formula  system  functional  remark  Hf-O bond length (min) [angstrom]  maximum Hf–O bond length [angstrom]  substrate–adsorbate bond distance d(Hf–Cl) [angstrom]
clean (001) face of HfO$_{2}$ in the monoclinic phase  surface Hf atom (bonded to 5 O, and to Cl of the adsorbate; 0.7 Å below the adsorbate-free surface's top heavy atom) beside reacted TaCl5 (split into Cl4Ta (on Hf and O) and Cl (on Hf)), coverage 0.95 per nm²  r2SCAN+rVV10  the surface is metastable, as it has a lower form; other products may be lower  1.96  2.61  2.57